DFT results

monoclinic ZrO2 (P2_1/c), Pb_Zr, charge +1, spin 1/2, about C1 symmetry, nucleus: O with 1 Pb at 2.09 Å and 2 Zr at 2.09 to 2.14 Å, 2.73 Å from the atom with the most spin by PBEsol on HSE06 geometries -> ¹⁷O isotropic hyperfine coupling constant -2.36 MHz, ¹⁷O dipolar hyperfine coupling T (A∥ = a_iso + 2T) -4.77 MHz, e²qQ/h for ¹⁷O -4.73 MHz, Voronoi spin population of the atom 0.028 electrons
ferroelectric orthorhombic HfO2, N_O–Ti_Hf, charge 0, spin 1/2, on the O site with 3 Hf at a mean 2.10 Å, about C1 symmetry, nucleus: O with 2 Hf at 2.04 to 2.14 Å and 1 Ti at 2.07 Å, 2.61 Å from the atom with the most spin by hybrid DFT (HSE06) (remark: this charge is never the stable one; the electron may be partly the host's own) -> ¹⁷O isotropic hyperfine coupling constant -8.86 MHz, ¹⁷O dipolar hyperfine coupling T (A∥ = a_iso + 2T) -6.19 MHz, e²qQ/h for ¹⁷O 1.88 MHz, EFG asymmetry parameter η 0.87, Voronoi spin population of the atom 0.035 electrons, net s-electron spin within the atom's projector augmented-wave sphere 0.001 electrons